Simulation summary

r2SCAN meta-GGA gives a Zn atom (neighbours O at 1.96, 1.98, 2.01 and 2.05 Å; nearest metal Ga at 2.71 Å; 6.53 Å from the defect) at an O vacancy holding one H (charge 0; as H on metal; the missing O was bonded to 2 Ga and 1 Zn; nearest metals Ga at 1.6 Å, Zn at 1.8 Å, Ga at 3.0 Å, Zn at 3.3 Å and Ga at 3.4 Å) in a-Ga-Zn-O (cation ratio Ga:Zn = 2:1) (remark: not checked against measurements; a learned potential made the glass; the isotropic part lacks core polarization; this form is never the stable one in HSE06) an isotropic value of the ⁶⁷Zn hyperfine A tensor of 5.1 MHz, a smallest-magnitude principal value of the ⁶⁷Zn hyperfine tensor of 4.6 MHz, a ⁶⁷Zn hyperfine coupling Ayy (intermediate-magnitude principal value) of 5.3 MHz and a zinc-67 principal hyperfine parameter A of largest magnitude of 5.5 MHz.